Calculated properties

graphite(0001) surface, one impact of a neutral 5 eV Ar atom, 45° off-normal incidence, aimed along a line 1.90 Å from one top-layer C atom and 0.92 Å from another, substrate temperature 0 K; r2SCAN molecular dynamics (remark: the total energy wasn't well conserved; one trajectory, not a mean); largest kinetic energy acquired by a recoiling C atom of the target 0.37 eV
tetragonal HfO2 in P42/nmc with Y at 12.5% and Si at 6.25% of the cation sites and O vacancies at 3.12% of the O sites for charge neutrality, fully relaxed Hf26Y4Si2O62 supercell, one special quasi-random structure; PBEsol (remark: not checked against measurements); smallest of the three pseudocubic lattice parameters 5.082 Å; middle pseudocubic lattice parameter 5.113 Å; longest cell edge in the pseudocubic setting 5.116 Å
clean Si(001)-2×1, with one Ga atom just under the site, reaction AsH3(g) → AsH2* + H* (dissociative adsorption) at the two atoms of one dimer (bare Si and bare Si), 2.36 nm² cell; HSE06-D3(BJ)//r2SCAN+rVV10 (remark: r2SCAN+rVV10 missed its lab check on barriers; the adsorbed state is at another site); Ea (relative to the adsorbed state) 0.69 eV
(101) surface of α-cristobalite SiO2 with a single-silanol density of 4.9 nm⁻², etch step (*O)SiF3 + CF4(g) → *OCF3 + SiF4(g) (CF4 breaking the last Si-O back bond; once the site has reacted with 2 HF), computational cell spanning 1.63 nm² in the surface plane; transition-state theory on HSE06-D3(BJ)//r2SCAN+rVV10 (remark: r2SCAN+rVV10 missed its lab check on barriers); log10 of the forward rate per vacant site (s⁻¹) from the gas at a reactant partial pressure of 1 Torr and 25 °C -54.0; log10 of the forward rate per vacant site (s⁻¹) from the gas at a reactant partial pressure of 1 Torr and 250 °C -30.8; log10 of the forward rate per vacant site (s⁻¹) from the gas at a reactant partial pressure of 1 Torr and 600 °C -18.2; common logarithm of the rate coefficient in s⁻¹ for crossing the barrier from the adsorbed state at 25 °C -45.5
N on O's site in amorphous Ga-Zn oxide (Ga:Zn = 1:1), at an O site originally bonded to Ga at 1.88 Å, Ga at 1.88 Å, Ga at 1.97 Å; HISS (remark: a learned potential made the glass; not checked against measurements, and a related check on crystals missed; one site in one model); reaction energy for filling the oxygen vacancy with ½N2 (charge state 0 → -1, Fermi level at the CBM, negative if favorable) -1.96 eV; reaction energy for filling the oxygen vacancy with ½N2 (charge state +2 → -1, Fermi level at the CBM, negative if favorable) -3.44 eV
the gas-phase reaction [Zr(NCO)4]2 → 2 Zr(NCO)4; ωB97M-V//PBE0-D3(BJ) (remark: not checked against measurements); enthalpy of dissociation at 298 K 103.0 kJ/mol; free energy change ΔG for the reaction at 298 K, 1 bar 50 kJ/mol; free energy change ΔG for the reaction at 500 K, 1 bar 13 kJ/mol; free energy change ΔG for the reaction at 700 K, 1 bar -24 kJ/mol
free pair of neutral copper and technetium atoms, best candidate found for the electronic ground state; scalar-relativistic r2SCAN; HOMO eigenvalue at an interatomic distance of 0.3 Å -3.16 eV; HOMO eigenvalue at an interatomic distance of 0.35 Å -4.20 eV; HOMO eigenvalue at an interatomic distance of 0.4 Å -3.96 eV; HOMO eigenvalue at an interatomic distance of 0.45 Å -4.26 eV; HOMO eigenvalue at an interatomic distance of 0.5 Å -4.42 eV; HOMO eigenvalue at an interatomic distance of 0.6 Å -4.64 eV
amorphous Al2O3 with 7.2 OH per nm², H2O adsorbed on a full inhibitor layer of (dimethylamino)trimethylsilane (bound by SiMe3(NMe2) + H* → SiC3H9* + C2H7N; 2.7 per nm²), 1.11 nm² cell; transition-state theory on ωB97M-V//r2SCAN+rVV10 (remark: r2SCAN+rVV10 missed its lab check on layers' densities and losses; one patch of a glass that a learned potential made; the slab has a lower form); kB T² d ln k_des/dT for molecular desorption at 250 °C 0.78 eV; 150 °C rate constant for desorption as the intact molecule, as log10(k/s⁻¹) 7.3; 250 °C rate constant for desorption as the intact molecule, as log10(k/s⁻¹) 9.1; 350 °C rate constant for desorption as the intact molecule, as log10(k/s⁻¹) 10.3; 450 °C rate constant for desorption as the intact molecule, as log10(k/s⁻¹) 11.2
Pt(111), with a quarter layer of O in fcc hollows (2×2), etch step HF(g) → F (on 1 Pt) + H (on 1 O) (HF splitting its H-F bond, starting over Pt and O), simulation cell with a 1.07 nm² cross-section parallel to the surface; transition-state theory on r2SCAN+rVV10 (remark: not checked against measurements; its electronic state is in doubt); base-10 logarithm of the forward rate per unoccupied site in s⁻¹, from the gas at 1 Torr, 25 °C 2.4; base-10 logarithm of the forward rate per unoccupied site in s⁻¹, from the gas at 1 Torr, 250 °C 2.6; base-10 logarithm of the forward rate per unoccupied site in s⁻¹, from the gas at 1 Torr, 600 °C 2.7; log10 of the unimolecular rate constant in s⁻¹ at 25 °C, adsorbed state to transition state 6.6; log10 of the unimolecular rate constant in s⁻¹ at 250 °C, adsorbed state to transition state 8.8; log10 of the unimolecular rate constant in s⁻¹ at 600 °C, adsorbed state to transition state 9.9
polar Pca2₁ phase of Hf0.75Zr0.25O2 with 12.5 cat.% Al and compensating vacancies on 3.12% of O sites, zero external stress, one Hf21Zr7Al4O62 SQS supercell, one domain, index 1 for the long axis and 3 for the polar axis, pointing along P relative to fluorite; r2SCAN+rVV10 (remark: not checked against measurements); elastic tensor component C44 81 GPa; elastic tensor component C55 47 GPa; elastic tensor component C66 95 GPa
bare TiN(100) slab, reaction HexSH → C6H13S* + H* (by S-H scission, with the H going to the surface's N; HexSH = hexanethiol), cell footprint 1.16 nm²; optB88-vdW//r2SCAN+rVV10 (remark: r2SCAN+rVV10 missed its lab check on barriers; crowded by its periodic images); activation energy Ea referenced to the adsorbed state 0.32 eV
interstitial H in amorphous InGaZnO4 (cooled at 3 K/ps), charge 0, with H bonded to Zn at 1.81 Å, Zn at 1.94 Å, and 2.32 Å from the nearest O; r2SCAN (remark: a learned potential made the glass); net charge on H by Bader partitioning -0.20 e
the aqueous cleavage of the Ge-Si bond of GeH(GeH3)2-SiH3 (a cluster model of SiGe) by water, 3 further explicit waters, in pure water, an alternative to the lowest path found, direct path with no adduct; r2SCAN-D4/SMD//B3LYP-D4 (remark: this method missed its lab check; ωB97M-V's barriers for Ge and SiGe are far above those from measured etch rates); Gibbs energy of activation at 25 °C taken as the largest increase from the reactants or any preceding minimum 195.9 kJ/mol
free pair of neutral cobalt and lutetium atoms, lowest state found, classical two-body scattering using the repulsive portion of V(R), COM collision energy; scalar-relativistic ωB97M-V (remark: not checked against measurements); σMT(E = 100 eV) 3.83 Å²; σMT(E = 300 eV) 2.54 Å²; σMT(E = 1000 eV) 1.51 Å²; σMT(E = 3000 eV) 0.843 Å²
free pair of neutral boron and technetium atoms, lowest-lying state found, taken as positive with the positive pole at Tc; scalar-relativistic r2SCAN; dipole moment at R = 0.125 Å 2.12 D; dipole moment at R = 0.15 Å 2.12 D; dipole moment at R = 0.2 Å 2.12 D; dipole moment at R = 0.25 Å 1.89 D; dipole moment at R = 0.3 Å 1.39 D; dipole moment at R = 0.35 Å 1.49 D
free pair of neutral phosphorus and bromine atoms, b = 0 trajectory on the lowest electronic state found, as a function of relative translational energy; scalar-relativistic Hartree-Fock (remark: not checked against measurements); distance of closest approach at 1 eV 1.783 Å; distance of closest approach at 3 eV 1.687 Å; distance of closest approach at 10 eV 1.511 Å; distance of closest approach at 30 eV 1.294 Å; distance of closest approach at 100 eV 1.007 Å; distance of closest approach at 300 eV 0.737 Å
antipolar Pbca ZrO2 with cation-site fractions of 12.5% V and 3.12% compensating vacancies, fully relaxed Zr27V4O64 supercell, one special quasi-random structure; PBEsol (remark: not checked against measurements); energy relative to the polar o-phase (Pca2_1) 37.8 meV per formula unit
Al3Sc [Pm-3m], free-standing 0.61 nm thick (100) film, 3 atomic layers, both faces Al-terminated, with 6 N atoms/nm² adsorbed in an ordered layer on the top face, 300 K, current along [011]; PBEsol on rescaled r2SCAN geometries (remark: not checked against measurements); ballistic conductance normalised to width 2.67 G₀/nm; conductance per unit cross-section in the ballistic limit 0.339 ×10¹⁵ S/m²; ballistic conductance per unit area normalised by its bulk value 0.588; σ/σ_bulk in the constant relaxation time approximation with τ = τ_bulk 0.360; fraction of the adsorbate-free film's ballistic conductance along the same lattice direction 0.480
cleavage of hydrogen from surface-bound CH3CCH3, with CH3CCH2 and H both staying adsorbed, on C54-TiSi2(111) terminated by silicon; harmonic transition-state theory on rev-vdW-DF2 (remark: this method missed its lab check on barriers); log10 kf(200 °C) in s⁻¹ 9.4; log10 kf(300 °C) in s⁻¹ 10.0; log10 kf(400 °C) in s⁻¹ 10.4; log10 of the reverse rate constant in s⁻¹ at 300 °C, per site at unit coverages 7.3
La,Gd-codoped polar orthorhombic (Pca2_1) ZrO2 with La on 3.12% and Gd on 3.12% of the cation sites and compensating vacancies on 1.56% of the O sites, fully relaxed Zr30LaGdO63 supercell, one special quasi-random structure; HSE06 (remark: not checked against measurements); a-axis lattice parameter 5.289 Å; lattice parameter b 5.078 Å; lattice constant c 5.120 Å
excess Cu atom in BPSG with B:P:Si = 3:2:14, charge state 0, ground-state site in each structural model, averaged over models; PBEsol on r2SCAN geometries (remark: not checked against measurements; the glass is a bond-switching model); solution energy referenced to bulk Cu 2.97 eV; solution energy relative to an isolated Cu atom -1.10 eV
SiFI3 adsorbed on Si-terminated IrSi(011) (axes b < a < c); optB88-vdW//rev-vdW-DF2 (remark: the same calculation in rev-vdW-DF2 missed its lab check; some starts fell apart, so it may be short-lived); adsorption energy E_ads (negative = bound) -0.91 eV; energy of formation from HF(g), SiH4(g), HI(g) and H2(g) -4.18 eV
the reaction Al(CH3)F* → AlF* + CH3* on Rh(111); RPBE//rev-vdW-DF2; transition-state energy relative to the adsorbed reactant 0.05 eV
freestanding HfO2 thin film with (111) surfaces and 4 cation layers derived from the cubic P-43m structure, unpassivated, symmetry enforced; HSE06 on r2SCAN+rVV10 geometries (remark: not checked against measurements; keeps its phase only while its symmetry is held); surface energy per unit area (mean of both faces) 1.12 J/m2; energy with respect to the bulk monoclinic (P21/c) phase 572.6 meV per cation; absolute electrostatic potential energy difference between the vacuum regions on either side of the slab 0.04 eV